DFT results

| crystal | space group | case | experiment | theory | remark | result |
|---|---|---|---|---|---|---|
| CaCu5-type SrPt5 | - | Co-on-Pt substitution (Co_Pt) (6-fold site), substitution level 1/30 | - | DFT-PBEsol | - | DOS near E_F (about ±0.4 eV) 0.750 states/eV per atom; spin polarization P close to the Fermi level -9.57 %; largest atomic spin magnetic moment 1.730 μB |
| EuTl3(111) slab | Pm-3m, cubic | 8.2 Å thick layer | - | DFT-PBEsol | - | surface energy 0.6 J m-2 |
| ZrNH(110) slab | F-43m, cubic | 8.8 Å thick layer | - | DFT-r2SCAN | - | surface energy 1.5 J m-2 |
| BeZnTe2 | I-42d, tetragonal | - | - | DFT-HSE06 | - | computed electronic band gap 2.8 eV |
| Y5ScAsS5 | P1, triclinic | - | - | DFT-HSE06 | - | DOS near E_F (about ±0.4 eV) 0.361 states/eV per atom; E_mix (ref. Sc6AsS5 and Y6AsS5, both C2/m) 12.18 meV/atom |
| ZrNi5B2 | Immm, orthorhombic | - | - | DFT-PBEsol | - | Θ_D (elastic) 577.6 K |
| Sr2Pb4Te3Se3 | C2/m, monoclinic | - | - | DFT (LDA) | doubtful: it includes the strain energy of another functional's geometry | formation enthalpy -0.9 eV/atom |
| AuCu5Sn6 | P-31m | - | - | DFT-r2SCAN | - | DOS near E_F (about ±0.4 eV) 0.318 states/eV per atom |
| TiAuAl(110) slab | I4mm, tetragonal | 6.2 Å thick layer | - | AM05 | doubtful: it includes the strain energy of another functional's geometry | surface energy 1.8 J m-2 |
| IrSbS(100) slab | Pca21, orthorhombic | 12.1 Å thick layer | - | HISS | - | electron affinity 4.4 eV |
| L21 FeCo2Ge | - | Pt-on-Ge substitution (Pt_Ge), dopant: Pt, 25% | - | WC | - | DOS near E_F (about ±0.4 eV) 0.710 states/eV per atom; spin polarization P close to the Fermi level -37.19 %; total spin moment per cell 21.19 μB; largest atomic spin magnetic moment 2.848 μB |
| FrHClBr | Pm, monoclinic | - | - | DFT-PBEsol | - | computed largest spacing between adjacent energy levels near the Fermi level 4.466 eV; computed HOMO-LUMO energy gap ΔE_HL 4.466 eV |
| In5P3As2 | C2, monoclinic | - | - | DFT-r2SCAN | - | hole conductivity effective mass (directional harmonic mean) 0.113 m_e |
| ScFe4Ga4Al4 | I4/mmm, tetragonal | - | - | DFT-PBEsol | - | bulk modulus B_0 135 GPa |
| MgZnIn2Si2N6 | P1 | - | - | DFT (LDA) | - | formation enthalpy -1.1 eV/atom |
| In3GaN4 | P-4m2 | Pb substituting for Ga, 1 in 8 | - | DFT-PBEsol | doubtful: the moment doesn't fit the electron count, so bands are partly filled on this k-mesh | total spin moment per cell 0.750 μB; largest atomic spin magnetic moment 0.087 μB |
| Ba2PbBr3I3 | P-62m, hexagonal | - | - | r2SCAN-L | doubtful: the cell and its end members may not have kept one structure | E_mix (ref. BaBrI and PbBrI, both P-62m) 9.526 meV/atom |
| Cu3AsS2Se2 | C2, monoclinic | P-on-As substitution (P_As), substitution level 1/4 | - | DFT-PBEsol | - | DOS near E_F (about ±0.4 eV) 0.285 states/eV per atom |
| SnGe5S3Te3 | P1 | Li substituting for Ge (site 3 of 5), 1 in 10 | - | DFT-HSE06 | doubtful: it includes the strain energy of another functional's geometry | substitutional energy -1.7 eV |
| Zn6S4SeTe | Cm | neutral Zn vacancy (site 2 of 6), 36-atom cell, from the pure elements | - | DFT-PBEsol | - | formation energy 2.1 eV |
| SnPtS4 | C2/m, monoclinic | - | - | rev-vdW-DF2 | - | volumetric mass density 5.852 g/cm^3; average nearest-neighbor distance 2.435 Å; average distance d_avg from S to the 3 nearest atoms 2.497 Å |
| Sc2TiO5(001) slab | Cmcm, orthorhombic | 5.0 Å thick layer | - | DFT-HSE06 | - | average nearest-neighbor distance 1.909 Å; slab thickness d between the centres of the outermost atoms 3.445 Å; minimum atomic pair distance r_min 1.781 Å |
| Hf3S4Se2 | P31m, trigonal | ultrathin sheet, 1-layer | - | HSE06+D3 | - | energy of cleavage 0.2 J m-2 |
| RuIr3 | R-3m, rhombohedral | - | - | DFT-PBEsol | - | V/N 14 Å3/atom |
| NaSrCuF6 | P312, trigonal | - | - | DD-r2SCANH | - | computed HOMO-LUMO energy gap ΔE_HL 7.563 eV; largest atomic spin magnetic moment 1.469 μB |
| SrPb2Te2Se | Immm, orthorhombic | - | - | DFT-HSE06 | - | computed electronic band gap 1.5 eV |
| CoNi3 | P4/mmm, tetragonal | - | Co0.25Ni0.75 (alloy, Fm-3m): saturation moment per atom 0.89 μB | vdW-DF2 | - | net magnetization 0.9 μB/atom |
| RaTe | - | (110) film, about 13 Å thick, with Sr for the outermost Ra | - | HSE03 | - | electron affinity 2.7 eV |
| Pd8Zn2As | Immm, orthorhombic | - | - | DFT-r2SCAN | - | V/N 15 Å3/atom |
| BaSrMgIn | F-43m, cubic | Zn-on-Mg substitution (Zn_Mg), substitution level 1/8 | - | r2SCAN+SOC | doubtful: it includes the strain energy of another functional's geometry | substitutional energy -0.2 eV |
| LiBS2 | I-42d, tetragonal | - | - | DFT-PBEsol | - | hole conductivity effective mass (directional harmonic mean) 0.475 m_e; arithmetic mean of the Voigt and Reuss shear moduli 37.45 GPa; Young's modulus (Voigt–Reuss–Hill average) 95.91 GPa; elastic constant C11 137.5 GPa; elastic constant C12 32.52 GPa; elastic constant C13 59.82 GPa |
| La2RhGa(010) slab | P21/m, monoclinic | 3.9 Å thick layer | - | DFT-r2SCAN | - | surface energy 0.9 J m-2 |